Calculated properties

Compound & Symmetry & System & Functional & Result \\
\hline
Al4S4TeSe & Cm & -4.5% biaxial strain in the (100) plane & HSE06+D3(BJ) & lowest optical phonon frequency at Γ (imaginary shown as negative) 55.19 cm^-1 \\
monoclinic HgSbOSe & C2 & - & WC & average volume per atom 20.7 A^3/atom \\